compound	space group	system	theory	remark	ΔE_sub [eV]
CaHfCu4Al2	P-6m2, #187	titanium at the hafnium position, 1 of 4 replaced	r²SCAN+SOC	-	0.25
MgNbPd6	P4/mmm, #123	scandium at the niobium position, 1 of 4 replaced	SG4	doubtful: it includes the strain energy of another functional's geometry	-1.00